{"compound": "orthorhombic Pd5Hg3", "space_group": "Cmmm, No. 65", "method": "r²SCAN+rVV10", "magnetic moment [μB per atom]": 0.00}
{"compound": "orthorhombic MgZnSi2O6", "space_group": "Pbca, No. 61", "method": "r²SCAN+rVV10", "magnetic moment [μB per atom]": 0.00}
{"compound": "tetragonal Sr2CdSi2O7", "space_group": "P-42_1m, No. 113", "method": "r2SCAN", "magnetic moment [μB per atom]": 0.00}
{"compound": "monoclinic SnAs2S", "space_group": "P2_1/m, No. 11", "method": "r²SCAN+rVV10", "magnetic moment [μB per atom]": 0.00}
{"compound": "tetragonal TlPbSeBr", "space_group": "P4/mmm, No. 123", "method": "optB86b-vdW", "magnetic moment [μB per atom]": 0.00}
{"compound": "tetragonal Hf4CuP", "space_group": "P4/mcc, No. 124", "method": "r²SCAN+rVV10", "magnetic moment [μB per atom]": 0.00}
{"compound": "monoclinic LaCI", "space_group": "C2/m, No. 12", "method": "r²SCAN+rVV10", "magnetic moment [μB per atom]": 0.00}
{"compound": "ScAlSe3", "space_group": "Cmc21", "method": "rev-vdW-DF2", "magnetic moment [μB per atom]": 0.00}